Calculated properties

HSE06 run on tetragonal Fe5 Ir1(110) surface (space group P4/mmm, No. 123), 7.9 Å film (remark: doubtful: it includes the strain energy of another functional's geometry) finished: specific surface energy = 2.4 J m-2
r²SCAN run on tetragonal Mo1 P1(110) surface (space group I4₁md, No. 109), 6.8 Å film finished: specific surface energy = 2.0 J m-2
r²SCAN+SOC run on tetragonal Ag9 Cu1(110) surface (space group P4/m, No. 83), 9.0 Å film (remark: doubtful: it includes the strain energy of another functional's geometry) finished: specific surface energy = 1.1 J m-2
LDA run on rhombohedral Pd2 Pt1 Te6(101̄1) surface (space group R3̄, No. 148), 11.3 Å film (remark: doubtful: it includes the strain energy of another functional's geometry) finished: specific surface energy = 0.8 J m-2
PBEsol run on tetragonal Ga1 Pd1 Rh1 Zn1(110) surface (space group P4mm, No. 99), 6.4 Å film finished: specific surface energy = 1.5 J m-2
HSE06 run on monoclinic As1 Ga3 N1 Sb1(010) surface (space group Cm, No. 8), 5.7 Å film (remark: doubtful: it includes the strain energy of another functional's geometry) finished: specific surface energy = 0.5 J m-2
PBEsol run on tetragonal Ba2 Rh1(001) surface (space group P4₂/mnm, No. 136), 11.4 Å film finished: specific surface energy = 0.5 J m-2
mBEEF run on monoclinic Ru2 Si4 Zr3(010) surface (space group C2/m, No. 12), 8.0 Å film (remark: doubtful: it includes the strain energy of another functional's geometry) finished: specific surface energy = 2.1 J m-2